Zr6PtZn in Pm-3, #200 by r2SCAN -> mean density of states in a window of roughly ±0.2 eV centred on E_F 1.194 states/eV per atom
Rh2Cu3 in R-3m, #166, +1.5% (0001) biaxial strain, out-of-plane dimension fixed by r2SCAN -> mean density of states in a window of roughly ±0.2 eV centred on E_F 0.887 states/eV per atom, E_strain 8.392 meV atom⁻¹, mean in-plane stress σ_∥ (positive = tensile) 6.670 GPa
ScHf3O2S2 in P3m1, on the lattice of ScHf3C2S2 by r2SCAN+SOC -> mean density of states in a window of roughly ±0.2 eV centred on E_F 0.702 states/eV per atom
NbNiSn in F-43m, #216, at 1.5 GPa by OFR2 -> mean density of states in a window of roughly ±0.2 eV centred on E_F 1.221 states/eV per atom, average band velocity magnitude at E_F 2.286 10⁵ m/s
Ru3RhAl4 in Cmmm by LDA -> mean density of states in a window of roughly ±0.2 eV centred on E_F 0.657 states/eV per atom
SnTi3CGe3 in P3m1, #156 by r2SCAN -> mean density of states in a window of roughly ±0.2 eV centred on E_F 0.614 states/eV per atom
Ge5C3 in Cm, #8, (001) in-plane biaxial strain of -1% by HSE06 -> mean density of states in a window of roughly ±0.2 eV centred on E_F 0.097 states/eV per atom, E_strain 2.493 meV atom⁻¹, mean in-plane stress σ_∥ (positive = tensile) -2.928 GPa
LaIrAl3 in I4mm by r2SCAN -> mean density of states in a window of roughly ±0.2 eV centred on E_F 0.572 states/eV per atom, Voigt–Reuss–Hill shear modulus 40.10 GPa, VRH-averaged elastic modulus E 105.8 GPa, elastic modulus C11 147.2 GPa, elastic modulus C12 53.68 GPa, elastic modulus C13 77.98 GPa
In2Te in C2/m, #12, (001) in-plane biaxial strain of -4.5% by LDA -> mean density of states in a window of roughly ±0.2 eV centred on E_F 0.301 states/eV per atom
Cu3Ni in Fm-3m, #225, constrained to the Cu3Al lattice by MS2 -> mean density of states in a window of roughly ±0.2 eV centred on E_F 0.466 states/eV per atom, average band velocity magnitude at E_F 5.435 10⁵ m/s, max. atomic spin moment m_s 0.000 μ_B
Nb4SnC2P in P-6m2, #187, constrained to the Nb4GaC2P lattice by SCAN -> mean density of states in a window of roughly ±0.2 eV centred on E_F 0.403 states/eV per atom
InCu4Sn in F-43m by AM05+SOC -> mean density of states in a window of roughly ±0.2 eV centred on E_F 0.235 states/eV per atom
CaRuPtSi2 in I-4m2 by HSE12 -> mean density of states in a window of roughly ±0.2 eV centred on E_F 0.213 states/eV per atom
SrCaPt3Zn in R3m, #160 by revTPSS -> mean density of states in a window of roughly ±0.2 eV centred on E_F 0.292 states/eV per atom
ScCuMnGe2 in I-4m2, #119, constrained to the YCuMnGe2 lattice by PBEsol -> mean density of states in a window of roughly ±0.2 eV centred on E_F 0.591 states/eV per atom, spin polarisation near the Fermi level -26.37 %, max. atomic spin moment m_s 2.787 μ_B
scandium(III) telluride in C2/c, #15 by WC -> mean density of states in a window of roughly ±0.2 eV centred on E_F 0.041 states/eV per atom
MgIrAgIn in F-43m, #216 by SCAN -> mean density of states in a window of roughly ±0.2 eV centred on E_F 0.361 states/eV per atom, average band velocity magnitude at E_F 8.516 10⁵ m/s
LaPtTe in P-6m2 by r2SCAN -> mean density of states in a window of roughly ±0.2 eV centred on E_F 0.749 states/eV per atom, average band velocity magnitude at E_F 3.545 10⁵ m/s, direction-averaged Drude plasma frequency 3.463 eV, bare in-plane plasma frequency ω_p,ab 3.030 eV, ħω_p,c 4.198 eV, direction-averaged ρλ 16.84 10⁻¹⁶ Ω m²
HfRuCoAl in F-43m, #216 by PBEsol+SOC -> mean density of states in a window of roughly ±0.2 eV centred on E_F 0.116 states/eV per atom
Mo4Pt3Cu in Cmm2, #35, constrained to the Mo4Pt3Ag lattice by HSE06 -> mean density of states in a window of roughly ±0.2 eV centred on E_F 0.466 states/eV per atom
Pt3Ni2In in P4/mmm, #123, constrained to the Pt3Ni2Au lattice by MS0 -> mean density of states in a window of roughly ±0.2 eV centred on E_F 0.563 states/eV per atom, spin polarisation near the Fermi level -46.07 %, max. atomic spin moment m_s 1.086 μ_B
TaPd2P2 in P-3m1, on the lattice of ZrPd2P2 by HSE06 -> mean density of states in a window of roughly ±0.2 eV centred on E_F 0.359 states/eV per atom
MgAgBi in P4/nmm by rMS-RPBEl -> mean density of states in a window of roughly ±0.2 eV centred on E_F 0.189 states/eV per atom
dihafnium nitride in I4_1/amd, #141, constrained to the Ti2N lattice by r2SCAN -> mean density of states in a window of roughly ±0.2 eV centred on E_F 0.354 states/eV per atom